Calculated properties

magnesium chromium sulfide (Mg2Cr2S5) (Pmm2) by r2SCAN+rVV10 => formation energy -1.33 eV atom⁻¹